Q: What does SOGGA give for the (001) surface of AlSiP3 (space group Pnma) (9.1 Å film)?
A: The surface energy is 0.86 J/m2.

Q: What does HSE06 give for a ThAsS(101) slab (space group #129) (10.7 Å thick film) (remark: doubtful: it includes the strain energy of another functional's geometry)?
A: The surface energy is 0.85 J/m2.

Q: What does HSE06 give for a TaNiSi(100) slab (space group #62) (12.3 Å thick film) (remark: doubtful: it includes the strain energy of another functional's geometry)?
A: The surface energy is 3.25 J/m2.

Q: What does HSE06 give for a Sc6PAs5(010) slab (space group #12) (5.7 Å thick film) (remark: doubtful: it includes the strain energy of another functional's geometry)?
A: The surface energy is 1.55 J/m2.

Q: What does BEEF-vdW give for the (001) surface of Pd6NiIn5 (space group Immm) (6.5 Å film) (remark: doubtful: it includes the strain energy of another functional's geometry)?
A: The surface energy is 0.69 J/m2.

Task: estimate the r²SCAN result for a (001)-oriented surface of HgS (mercury sulfide) (space group #59) (12.4 Å thick film) (remark: doubtful: the cell's symmetry or starting geometry may have kept it from a lower structure).
Answer: surface energy 0.38 J/m2

Task: estimate the HSE06 result for the (100) surface of Ti2Se (space group C2/m) (20.6 Å film) (remark: doubtful: it includes the strain energy of another functional's geometry).
Answer: surface energy 1.02 J/m2

Task: estimate the vdW-DF3-opt1 result for the (100) surface of MoPt2 (space group Immm) (6.9 Å film) (remark: doubtful: it includes the strain energy of another functional's geometry).
Answer: surface energy 2.85 J/m2

Q: What does PBEsol give for a Ni4Si(110) slab (space group #87) (7.7 Å thick film)?
A: The surface energy is 2.78 J/m2.

Task: estimate the r²SCAN result for a WSTe(001) slab (space group #216) (5.1 Å thick film).
Answer: surface energy 0.49 J/m2

Task: estimate the PET-OMat-S (machine-learned potential) result for an AgTeSe4(010) slab (space group #13) (7.9 Å thick film).
Answer: surface energy 0.41 J/m2

Task: estimate the r²SCAN result for the (11-20) surface of Rb4KH5 (space group R-3m) (4.1 Å film).
Answer: surface energy 0.25 J/m2

Task: estimate the MS-B86bl result for a V2Pd3(110) slab (space group #63) (8.9 Å thick film) (remark: doubtful: it includes the strain energy of another functional's geometry).
Answer: surface energy 2.19 J/m2

Task: estimate the r2SCAN+D4 result for a γ-tellurium dioxide(100) slab (space group #19) (8.6 Å thick film).
Answer: surface energy 0.67 J/m2

Q: What does HSE06 give for a Mg2CdZn2S5(100) slab (space group #119) (7.8 Å thick film)?
A: The surface energy is 0.50 J/m2.

Task: estimate the r²SCAN result for a Sr5Ca(110) slab (space group #123) (13.1 Å thick film).
Answer: surface energy 0.40 J/m2